Calculated properties

Crystal; Symmetry; System; Theory; Result
InGaAsSb; R3m; +2% biaxial strain in the (0001) plane; PBE; "density of states within about 0.2 eV of the Fermi energy 0.114 states/eV per atom; energy relative to the unstrained structure 6.281 meV/atom; avg. in-plane stress (+ = tension) 1.603 GPa"
BaSrHf2O6; I-42m; +2% biaxial strain in the (110) plane; PET-OMAD-S (machine-learned potential); "energy relative to the unstrained structure 11.90 meV/atom; avg. in-plane stress (+ = tension) 6.605 GPa"
HgZnSeTe; No. 160; -; PBEsol; "lattice constant a 4.291 Å; c lattice constant 21.34 Å; volumetric mass density 6.920 g/cc; average nearest-neighbor distance ⟨dNN⟩ 2.593 Å; shortest Se–X distance (X in the first shell) 2.560 Å; largest Se–ligand distance in the first coordination shell 2.628 Å"
Sn₄C₃Ge; No. 156; -; rVV10; "volumetric mass density 6.142 g/cc; average nearest-neighbor distance ⟨dNN⟩ 2.285 Å; lattice constant a 3.757 Å; c lattice constant 12.91 Å; d_avg (Sn site to first-shell neighbours) 2.266 Å"
Co₄PtGe; No. 187; -; TPSS; "density of states within about 0.2 eV of the Fermi energy 1.156 states/eV per atom; spin polarization near the Fermi level -57.31 %; largest atomic spin magnetic moment 1.721 μ_B"
niobium monophosphide; No. 194; hexagonal wurtzite as starting point; LDA; "density of states within about 0.2 eV of the Fermi energy 0.487 states/eV per atom; Fermi velocity averaged over the Fermi surface 4.381 10⁵ m/s; energy per atom referenced to the I41md structure 517.4 meV/atom"
B3PAs2; Imm2; +2.4% biaxial strain in the (100) plane, other dimensions held; GFN1-xTB (tight binding); frequency of the lowest Γ-point optical mode (negative values denote imaginary frequencies) 171.5 cm-1
BiSbTe₃; No. 156; at a pressure of 2 GPa; MACE-MPA-0+D3(BJ) (machine-learned potential); volume per atom 31 Å³ per atom